Computed values

WMo3Te8 in Pmm2, no. 25
functional: rev-vdW-DF2
remark: doubtful
average electron effective mass: 0.48 m_0

GaAlP2 in Pmc2_1, no. 26, -1.2% uniaxial strain parallel to [001]
functional: PBE+D3(BJ)
average electron effective mass: 0.31 m_0

cubic perovskite CsCaF3 in Pm-3m
functional: GGA-PBE
average electron effective mass: 0.46 m_0

Na2ZrMoO6 in R3, no. 146
functional: GGA-PBEsol
remark: doubtful
average electron effective mass: 0.81 m_0

Sr5SnO6, sheet
functional: r²SCAN
average electron effective mass: 1.27 m_0

ScBi2SbTe6 in R3m, no. 160, (0001) plane strained biaxially by +2.4%
functional: PBE+D3(BJ)
average electron effective mass: 0.31 m_0

CdCaF4 in Cmmm, no. 65
functional: PBE+U
average electron effective mass: 0.58 m_0

Sc3GaO6 in R3, no. 146, lattice fixed to that of In3GaO6
functional: GGA-PBE
remark: doubtful
average electron effective mass: 1.72 m_0

Ge2N2O in Cmc21, +1.5% biaxial strain in the (001) plane
functional: PBE+D3
average electron effective mass: 0.30 m_0

MgZnF4 in Cmmm
functional: GGA-PBEsol
average electron effective mass: 0.50 m_0

Zn2SeTe in P3m1, no. 156, -3.6% uniaxial strain parallel to [0001]
functional: r²SCAN
average electron effective mass: 0.15 m_0

Ge4N4OS in Cm, +2% uniaxial strain along [010]
functional: PBE+D2
average electron effective mass: 0.29 m_0